[ωB97M-V/SMD//B3LYP-D4] the aqueous cleavage of the Si-Si bond of SiH3-SiH3 (a cluster model of silicon) by HF with H3O⁺, 3 further explicit waters, etchant at 1 mol/L, its parts already together, direct path with no adduct (remark: this method missed its lab check): electronic energy change on forming the reactant complex from the isolated reactants = -14.0 kJ/mol, electronic energy of the transition state relative to the separated reactants (Si-F forms, Si-Si breaks and 3 H transfers) = 78.8 kJ/mol, electronic energy ΔE of the product complex referenced to the free reactants = -109.1 kJ/mol
[DFT-r2SCAN] wurtzite GaN, ruthenium substituting for gallium, minimum-energy configuration at every charge state (remark: not checked against measurements): P_min (q = +1, EF at VBM), lowest principal value of the elastic dipole tensor Pij (P > 0 for expansion) = 1.0 eV, intermediate principal value of the elastic dipole tensor (positive = expansive) for charge state +1, Fermi level at the VBM = 5.3 eV, largest principal value of the elastic dipole tensor in charge state +1 with the Fermi level at the VBM (positive for lattice expansion) = 5.3 eV
[ωB97M-V//ωB97X-D3(BJ)] gas-phase dissociation Al(CF3)2⁺ (rearranged) → Al(CF3)⁺ + CF3 (remark: not checked against measurements): 0 K dissociation energy = 5.17 eV
[LAK on r²SCAN geometries] low-density non-crystalline InGaZnO4 (mass density 5.53 g/cm³), O atom (bonded to 4 In; 2.71 Å from the defect) at an O vacancy holding one H (charge +1; as H on metal; the missing O was bonded to 4 In; nearest metals In at 2.2 Å, In at 2.3 Å, In at 2.5 Å, In at 2.5 Å and Ga at 3.5 Å) (remark: such values missed their lab check; a learned potential made the glass): C_Q(¹⁷O) = 2.85 MHz
[harmonic transition-state theory on r²SCAN+rVV10//rev-vdW-DF2] reaction SiI* → I* + Si* on Si-terminated hexagonal MoSi2(10-11) (remark: the same calculation in rev-vdW-DF2 missed its lab check on barriers; the barrier may be too low, as DFT didn't follow the whole path): log10 of the rate constant of the forward reaction in s⁻¹ at 200 °C = 7.3, log10 of the rate constant of the forward reaction in s⁻¹ at 300 °C = 8.2, log10 of the rate constant of the forward reaction in s⁻¹ at 400 °C = 8.8
[ωB97X-D3(BJ)] gaseous Ge(vinyl)3⁺, singlet, cation of: trivinylgermanium: r(Ge-C) (center to ligand) = 1.885 angstrom, C–Ge–C valence angle = 120 °
[DFT-r2SCAN] amorphous In-Ga-Zn-O (In:Ga:Zn = 2:3:1), In atom (neighbours O at 2.11, 2.12, 2.16, 2.16 and 2.21 Å; nearest metal Ga at 3.02 Å; 2.36 Å from the defect) at an O vacancy holding two H (charge +1; as H2; the missing O was bonded to 1 In, 2 Ga and 1 Zn; nearest metals Ga at 2.1 Å, Ga at 2.3 Å, In at 2.4 Å, Zn at 2.8 Å and Ga at 3.4 Å) (remark: a learned potential made the glass; this form is never the stable one in HSE06): s-orbital spin population in the atom's PAW sphere = 0.016 electrons, p-orbital spin population in the atom's PAW sphere = 0.014 electrons, local d spin magnetization in the PAW sphere = 0.007 electrons
[r²SCAN+rVV10] antipolar orthorhombic (Pbca) HfO2 with Al on 6.25% of the cation sites and compensating vacancies on 1.56% of the O sites, with the dopants filling adjacent cation planes in turn, normal to the polar phase's b axis, stress-free, Hf30Al2O63 cell (remark: not checked against measurements): pseudocubic short-axis length = 4.984 angstrom, bpc (apc ≤ bpc ≤ cpc) = 5.020 angstrom, long-axis lattice parameter of the pseudocubic cell = 5.193 angstrom
[DFT-r2SCAN] Al [Fm-3m, #225], unsupported Ø 1 nm nanowire with [110] axial orientation, made, 14 atoms per unit cell: density of states at the Fermi level = 0.625 states/(eV atom)
[DFT-PBEsol] Ti at the Σ5 (001) twist grain boundary in fcc Ir, one solute atom per 0.74 nm² (remark: the same calculation in r2SCAN missed its lab check): segregation energy at the most stable site, relative to a substitutional site in bulk Ir (negative = favorable segregation) = -0.18 eV
[optB88-vdW//rev-vdW-DF2] Ru(CH2CHCHCH2)(PhEt) adsorbed on Ru(0001) precovered with 0.6 PhEt per nm², 1.59 nm² cell, PhEt: ethylbenzene (remark: the same calculation in rev-vdW-DF2 missed its lab check on clean surfaces): adsorption energy E_ads (negative = bound) = -2.74 eV, change in adsorption energy relative to the clean surface (positive = weaker binding) = 0.51 eV
[ωB97M-V/C-PCM//B3LYP-D4] the aqueous cleavage of the Ga-N bond of Ga(OH)2(H2O)-NHGa(OH)2(H2O) (a cluster model of GaN) by HF with H3O⁺, 3 further explicit waters, etchant at 1 mol/L, its parts already together, a path on which the metal first binds the new group (remark: this method missed its lab check; the metal has fewer neighbors than in many solids, so may react far more easily than its film; the metal may hold too few waters; ωB97M-V's barriers on metals are below measured ones; forms with a further bridge, which can be much lower, were left out): free energy of activation ΔG_act (25 °C, max. rise from reactants or any prior minimum) = 81.7 kJ/mol, common logarithm of the transition-state theory (TST) rate per bond per second with 1 molar pre-associated etchant at 25 °C = -1.5
[DFT-r2SCAN] wurtzite AlN, mercury substituting for aluminum, minimum-energy configuration at every charge state (remark: not checked against measurements): defect relaxation volume for q = 0 = 11.1 Å^3, rate of change of formation energy with (001) in-plane biaxial tensile strain at charge 0 = -258 meV/%, ∂E_form/∂ε for [100] uniaxial loading with free lateral relaxation, tensile strain positive, charge 0 = -92 meV/%
[DFT-HSE06] bixbyite In2O3 [Ia-3], Ca on In's site, charge +1, spin 1, on the In site with 6 O at a mean 2.18 Å, about Ci symmetry, nucleus: O with 4 In at 2.12 to 2.25 Å, 2.73 Å from the atom with the most spin, mean of 2 alike (remark: a lower, rearranged state exists): p-orbital spin population in the atom's PAW sphere = 0.076 electrons
[harmonic transition-state theory on rev-vdW-DF2] conversion of adsorbed AlH2 and adsorbed CuCl into adsorbed AlH2Cl and adsorbed Cu on Al-terminated θ-CuAl2(001) (remark: this method missed its lab check on barriers; the saddle is only one stage's, and another may be higher; a lower minimum lies just before the saddle; DFT didn't follow the whole path): log10 of the forward reaction rate per site in s⁻¹ at unit coverages and 200 °C = 9.1, log10 of the forward reaction rate per site in s⁻¹ at unit coverages and 300 °C = 9.7, log10 of the forward reaction rate per site in s⁻¹ at unit coverages and 400 °C = 10.1
[ωB97M-V//ωB97X-D3(BJ)] gas-phase dissociation EtNH2 → CH3CHNH2 + H, parent molecule: ethylamine (remark: not checked against measurements): BDE at 0 K = 3.84 eV